{"compound": "V_O filled by one H in low-density amorphous InGaZnO4 (mass density 5.53 g/cm³)", "system": "charge -1, with H bonded to Ga at 1.62 Å, Zn at 1.84 Å, and 2.70 Å from the nearest O", "method": "r2SCAN", "remark": "a learned potential made the glass; this method's wavenumbers just missed their lab check", "largest harmonic wavenumber of the hydrogen vibrations [cm-1]": 1690, "Bader atomic charge of H [e]": -0.47}
{"compound": "H interstitial in amorphous Ga-Zn-O (Ga:Zn = 2:1)", "system": "charge -1, with H bonded to Ga at 1.55 Å, and 2.54 Å from the nearest O", "method": "r2SCAN", "remark": "a learned potential made the glass; this method's wavenumbers just missed their lab check", "largest harmonic wavenumber of the hydrogen vibrations [cm-1]": 1941, "Bader atomic charge of H [e]": -0.40}
{"compound": "single H substituting for one O in amorphous In–Zn oxide of composition In:Zn = 1:1", "system": "charge -1, with H bonded to Zn at 1.66 Å, In at 1.92 Å, and 2.33 Å from the nearest O", "method": "r2SCAN", "remark": "a learned potential made the glass; this method's wavenumbers just missed their lab check", "largest harmonic wavenumber of the hydrogen vibrations [cm-1]": 1597, "Bader atomic charge of H [e]": -0.44}